alpha-SrSiO3 (No. 15), vacant O site, Wyckoff position 8f (0.22, 0.41, 0.38) by DD-RSH-CAM (remark: further charges may be stable) -> charge-state transition level (+2/+1) referenced to the VBM 3.75 eV, charge-state transition level (+2/+1) under the CBM 5.18 eV
orthorhombic Ba1 Mg1 O2 (No. 63), vacant Mg site by HSE06 -> charge-state transition level (+3/+2) referenced to the VBM 0.09 eV
BaGaSnH (P3m1), Sn on Ga's site by DD-RSH-CAM -> charge-state transition level (+1/-1) referenced to the VBM 0.66 eV, charge-state transition level (+1/-1) under the CBM 0.16 eV
rhombohedral Al1 Ga1 Sb2 (No. 160), vacant Sb site, on the 3a site, fractional coordinates 0, 0, 0.63 by DD-RSH-CAM -> charge-state transition level (+1/-1) referenced to the VBM 0.29 eV, charge-state transition level (+1/-1) under the CBM 0.86 eV
trigonal Cu1 Te2 Y1 (No. 156), Zr on the Y site by HSE06 -> charge-state transition level (+1/0) referenced to the VBM 0.56 eV, charge-state transition level (+1/0) under the CBM 0.56 eV
orthorhombic Li1 O3 Ta1 (No. 62), W on the Ta site by r2SCAN with HSE06 band edges -> charge-state transition level (+1/0) referenced to the VBM 3.38 eV, charge-state transition level (+1/0) under the CBM 0.86 eV, charge-state transition level (0/-1) referenced to the VBM 4.15 eV, charge-state transition level (0/-1) under the CBM 0.09 eV
anatase TiO2, K on the Ti site by r2SCAN with HSE06 band edges -> charge-state transition level (+3/+2) referenced to the VBM 0.83 eV, charge-state transition level (+3/+2) under the CBM 2.80 eV, charge-state transition level (-1/-3) referenced to the VBM 1.93 eV, charge-state transition level (-1/-3) under the CBM 1.71 eV
trigonal Cd5 Se4 Te1 (No. 156), vacant Se site, on the 1a site, fractional coordinates 0, 0, 0.12 by HSE06 (remark: further charges may be stable) -> charge-state transition level (+2/0) referenced to the VBM 0.35 eV, charge-state transition level (+2/0) under the CBM 0.51 eV
zinc-blende GeSi (F-43m), La on Ge's site by DD-RSH-CAM -> charge-state transition level (+1/0) referenced to the VBM 0.31 eV, charge-state transition level (+1/0) under the CBM 0.70 eV, charge-state transition level (0/-1) referenced to the VBM 0.41 eV, charge-state transition level (0/-1) under the CBM 0.60 eV
cubic Al1 As4 In3 (No. 215), vacant As site by HSE06 (remark: further charges may be stable) -> charge-state transition level (+3/+1) referenced to the VBM 0.09 eV, charge-state transition level (+3/+1) under the CBM 0.94 eV, charge-state transition level (+1/-1) referenced to the VBM 0.91 eV, charge-state transition level (+1/-1) under the CBM 0.12 eV
orthorhombic Bi1 Mg2 O6 P1 (No. 62), vanadium on the Mg site, 4c site (0.41, 0.25, 0.8) by r2SCAN with HSE06 band edges -> charge-state transition level (+3/+2) referenced to the VBM 1.49 eV, charge-state transition level (+3/+2) under the CBM 3.60 eV, charge-state transition level (+2/+1) referenced to the VBM 2.17 eV, charge-state transition level (+2/+1) under the CBM 2.91 eV, charge-state transition level (+1/0) referenced to the VBM 3.35 eV, charge-state transition level (+1/0) under the CBM 1.73 eV
half-Heusler ScPdSb (No. 216), O on the Sb site by HSE06 (remark: further charges may be stable) -> charge-state transition level (0/-1) referenced to the VBM 0.02 eV, charge-state transition level (0/-1) under the CBM 0.45 eV
monoclinic Ga2O3, interstitial K atom by r2SCAN with HSE06 band edges -> charge-state transition level (+1/0) referenced to the VBM 4.15 eV, charge-state transition level (+1/0) under the CBM 0.03 eV
CaIn2P2 (P63/mmc), P vacancy by DD-RSH-CAM -> charge-state transition level (-2/-3) referenced to the VBM 1.10 eV, charge-state transition level (-2/-3) under the CBM 0.07 eV
hexagonal As1 B1 Ba3 O3 (No. 194), N on the O site by r2SCAN with HSE06 band edges (remark: further charges may be stable) -> charge-state transition level (0/-1) referenced to the VBM 0.55 eV
hexagonal Mo1 S1 Se1 (No. 187), Mn on the Mo site, Wyckoff position 1d (1/3, 2/3, 0.5) by r2SCAN+rVV10 with HSE06 band edges -> charge-state transition level (+1/0) referenced to the VBM 0.39 eV, charge-state transition level (+1/0) under the CBM 0.59 eV